Simulation summary

SevenNet-l3i5 (machine-learned potential) predicts that orthorhombic KBa₂AsO₅ [Immm] has a bulk modulus of 60 GPa.
PBEsol gives hexagonal MoNiAs [P6̄2m] a GH of 88.51 GPa, a modulus of elasticity (Hill average) of 235.6 GPa, an elastic modulus C11 of 348.2 GPa, an elastic modulus C12 of 181.2 GPa, an elastic modulus C13 of 176.0 GPa and an elastic modulus C33 of 324.9 GPa.
PBEsol gives monoclinic BaAsBS₄ [C2/m] a bulk modulus of 25 GPa.
HSE06 predicts that cubic HfCu₃Se₄ [P4̄3m] has an average volume per atom of 24.2 Å3/atom.
optB88-vdW gives RbKCaSnO4 [P2/m] an average volume per atom of 15.6 Å3/atom.
MS2 gives trigonal KAlO₂ [P3̄m1] a ΔHf of -2.48 eV atom⁻¹. In experiments on KAlO2 (Pbca), the formation enthalpy is -1141 kJ/mol (298 K).
PET-OMAD-S (machine-learned potential) predicts that Cs2GeCl5I [I4mm] (+1.5% biaxial strain in the (110) plane) has an average volume per atom of 32.3 Å3/atom.
rSCAN predicts that tetragonal Ag₂CuAsS₄ [I4̄] has a harmonic average of the effective mass of holes over crystal directions of 0.313 m0.
r2SCAN predicts that Cu3Au-type NbIr₃ (+3% uniaxial strain along [110]) (remark: without LO-TO splitting) has a highest phonon wavenumber at q = 0 (without LO–TO splitting) of 175 cm⁻¹.
M06-SX gives ilmenite-type LiNbO3 [R-3] (-2% biaxial strain in the (11-20) plane) a calculated Eg of 6.10 eV. In experiments on unstrained LiNbO3 (trigonal, R3c), the band gap is 4.0 eV.
r2SCAN gives tetragonal Fr₂LuAgI₅Br [I4mm] a ΔHf of -1.60 eV atom⁻¹.
PBEsol gives rhombohedral ordered In₀.₆Al₀.₄As [R3m] (at 4 GPa) an average volume per atom of 24.5 Å3/atom.